Calculated properties

triclinic Hf2S4Se3TeZr2 [P1]; LDA; CBM effective mass 0.98 m0
PtHg4 [Im-3m]; rSCAN; density of states N(E) averaged over approximately EF ± 0.4 eV 0.183 states/eV per atom
zinc-blende AsGa; LDA; Voigt–Reuss–Hill shear modulus 45.97 GPa; VRH-averaged elastic modulus E 114.1 GPa; elastic stiffness constant C11 116.5 GPa; elastic stiffness constant C12 52.03 GPa; elastic stiffness constant C44 58.29 GPa; Voigt-Reuss-Hill Poisson ratio ν_VRH 0.241; vs observed: shear modulus 46.6 GPa, Young's modulus 116 GPa, C11 119 GPa (300 K), C12 53.8 GPa (zinc blende, 300 K), C44 59.4 GPa (zincblende, single crystal, pure), Poisson's ratio 0.24
trigonal Ga4SSe3 [P3m1], neutral selenium vacancy (site 2 of 3), 32-atom supercell at +2% (0001) epitaxial strain; PBE+D3(BJ); average outward displacement of the defect's nearest neighbors -0.184 angstrom; maximum host-atom displacement 0.187 angstrom
tetragonal InNi2Ti2 [P4_2/mnm], (100) face, 13.7 Å slab; r²SCAN; work function Φ 3.8 eV
rhombohedral As3Mg2Sn2 [R3m], (11-20) face, 4.0 Å slab; PBE (remark: doubtful); density of states N(E) averaged over approximately EF ± 0.2 eV 0.189 states/eV per atom
γ-CuTi [P4/nmm]; PBE; length of lattice vector a 3.123 angstrom; lattice parameter c 5.907 angstrom; crystal density 6.421 g/cc; mean nearest-neighbor separation 2.603 angstrom; smallest interatomic separation 2.568 angstrom; vs observed: a = 3.107, c = 5.919 Å (γ, B11); CuTi (amorphous): density 6.25 g/cm³
tetragonal Al3AuLa [I4mm], (100) face, 6.5 Å slab; PBEsol; surface energy σ 1.4 J/m^2
rhombohedral GdSb2Y [R-3m]; PET-OMat-S (machine-learned potential); atomic volume 30 A^3/atom
tetragonal Co2IrTa [P4/mmm], neutral cobalt antisite on the tantalum site, 32-atom supercell; PBEsol; density of states N(E) averaged over approximately EF ± 0.4 eV 1.004 states/eV per atom; near-EF spin polarization -5.33 %; largest on-site spin moment 1.972 μ_B
rhombohedral CNTaZr [R3m]; PET-OMat-S (machine-learned potential); atomic volume 12 A^3/atom
monoclinic Si11Sn [Cm], gallium at the silicon position (site 1 of 11), doped with 9.09% gallium; PBE; calculated HOMO-LUMO gap 0.000 eV
hexagonal Cd2Y [P6/mmm], (11-20) face, 9.9 Å slab; PET-OMat-S (machine-learned potential); surface energy σ 0.9 J/m^2
monoclinic C2GeSi3 [Pm], arsenic at the germanium position (site 1 of 2), 1 out of 4; PET-OMat-S (machine-learned potential); substitution energy E_sub 0.0 eV
monoclinic Fe3Ni2 [C2/m], (100) face, 5.7 Å slab; EAM (force field); surface energy σ 1.9 J/m^2
tetragonal AsLiMg [P4/nmm], (100) face, 7.9 Å slab; HSE06; electron affinity 3.1 eV